Calculated properties

Task: estimate the SCAN+rVV10 result for the (100) surface of SrPtAl2Si [I4mm] (10.5 Å film) (remark: doubtful: it includes the strain energy of another functional's geometry).
Answer: surface energy 1.4 J/m²

Task: estimate the GGA-PBEsol result for a (101) film of Ta5W4Zn (about 13 Å thick ({510} on the underlying cubic axes), with V for the outermost Ta).
Answer: density of states within about 0.2 eV of the Fermi level 0.741 states/eV per atom, spin polarisation near the Fermi level 9.24 % and largest spin moment on one atom 1.608 μB

Task: estimate the r²SCAN result for the Sn3Ge4 (001) surface [C2/m] (H-capped slab of thickness 12.8 Å).
Answer: ionization energy 4.5 eV

Q: What does GGA-PBEsol give for Cd2Ge2P3As [C2]?
A: The electron effective mass is 0.05 electron masses.

Q: What does GGA-PBEsol give for a thin (110)-oriented layer of Nb2RuTe4 (approximately 11 Å thick, indexed in the unit cell of the ordered structure)?
A: The density of states within about 0.2 eV of the Fermi level is 0.522 states/eV per atom.

Task: estimate the HSE06 result for the (10-10) surface of Sc3Rh2PdGa3 [P-62m] (6.2 Å film) (remark: doubtful).
Answer: density of states within about 0.2 eV of the Fermi level 0.501 states/eV per atom

Task: estimate the r²SCAN result for the (100) surface of Fe2Pd8Al [C2/m] (6.6 Å film).
Answer: magnetic moment 0.8 μB per atom

Task: estimate the rVV10 result for a nanosheet of TiSnSe4 [C2/m] (N = 2 layers).
Answer: mean distance to the nearest neighbour 2.623 Å, height between the outermost atoms 9.341 Å and mean spacing of the layers 6.120 Å

Q: What does HSE06 give for Mg3IrCu2 [P-3m1]?
A: The density of states within about 0.4 eV of the Fermi level is 0.256 states/eV per atom.

Task: estimate the HSE06 result for a neutral missing antimony atom (next to 2 B) in InB4Sb5 [Cm] (30 atoms/cell).
Answer: density of states within about 0.4 eV of the Fermi level 0.126 states/eV per atom

Task: estimate the r²SCAN result for the RhIn2 (111) surface [Fm-3m] (3.6 Å thick layer).
Answer: mean distance to the nearest neighbour 2.726 Å, distance between the film's outermost nuclei 1.758 Å and shortest distance between two atoms 2.726 Å

Task: estimate the GGA-PBEsol result for the neutral gallium self-interstitial in In2GaN3 [C222_1] (24 atoms/cell).
Answer: calculated gap between filled and empty levels 0.000 eV